First-principles data

One HCl molecule in a-TiSi2O6 (lowest-energy interstitial site of one cell, centre 3.12 Å from the nearest pristine host atom, shortest contact with the host H···O 2.18 Å, static configuration) was studied in r2SCAN+rVV10 (remark: a learned potential made the glass; bonds of the glass change; for the intact gas, which may also react with the glass; counted from a lower form of the glass), where its total Bader charge of the molecule equals 0.01 e, its intramolecular bond length equals 1.291 angstrom, its max. atomic displ. (host atoms) equals 0.56 angstrom and its glass strain energy equals 0.05 eV.
One triplet O2 molecule in amorphous Ta3N5 (at one cell's lowest site, centred 2.54 Å from the nearest atom of the undisturbed glass, closest contact O to Ta 2.36 Å, at rest) was studied in r2SCAN+rVV10 (remark: a learned potential made the glass; bonds of the glass change; the search can miss sites where the gas takes an electron or reacts; for the intact gas, which may also react with the glass; the gas is partly an ion, which semilocal DFT favours; some of the gas's spin passes to the glass), where its total Bader charge of the molecule equals -0.31 e, its spin population on the molecule normalised to that of the free molecule equals 0.80, its intramolecular bond length equals 1.250 angstrom, its max. atomic displ. (host atoms) equals 0.41 angstrom and its glass strain energy equals 0.37 eV.
One N2 molecule in a-MgSiO3 (at one cell's bottleneck, in a ring of 3 Mg, 3 Si and 6 O atoms, centred 1.86 Å from the nearest atom of the undisturbed glass, closest contact N to O 2.41 Å, at the transition state) was studied in r2SCAN+rVV10 (remark: a learned potential made the glass; bonds of the glass change; one of the path's saddles is unconfirmed, so the barrier may be too low; a lower path may be missing), where its total Bader charge of the molecule equals -0.14 e, its intramolecular bond length equals 1.117 angstrom, its max. atomic displ. (host atoms) equals 1.57 angstrom and its glass strain energy equals 2.58 eV.
One NH3 molecule in a-As2Se3 (transition-state structure in one cell's limiting constriction, whose centre lies 2.03 Å from the nearest atom of the undistorted network, shortest contact 2.57 Å from guest H to host Se) was studied in r2SCAN+rVV10 (remark: a learned potential made the glass; a lower path may be missing), where its total Bader charge of the molecule equals -0.01 e, its largest bond distance within the molecule equals 1.020 angstrom, its max. atomic displ. (host atoms) equals 1.23 angstrom and its glass strain energy equals 0.57 eV.
One H2 molecule in amorphous Sc2O3 (at one cell's lowest site, centred 2.01 Å from the nearest atom of the undisturbed glass, closest contact H to O 1.98 Å, at rest) was studied in r2SCAN+rVV10 (remark: a learned potential made the glass; for the intact gas, which may also react with the glass), where its total Bader charge of the molecule equals -0.03 e, its intramolecular bond length equals 0.761 angstrom, its max. atomic displ. (host atoms) equals 0.27 angstrom and its glass strain energy equals 0.15 eV.